Calculated properties

Crystal & Space group & Case & Functional & ∫(ρ↑ − ρ↓) dV over the atom's Voronoi cell [electrons] & Integrated d spin density inside the atomic PAW sphere [electrons] \\
\hline
monoclinic HfO2 & P21/c & La on Hf's site next to interstitial Cu, charge +1, spin 1/2, about C1 symmetry, nucleus: Hf with 7 O at 2.05 to 2.23 Å and 1 Cu at 2.56 Å, 2.56 Å from the atom with the most spin & HSE06 hybrid DFT & -0.006 & -0.005 \\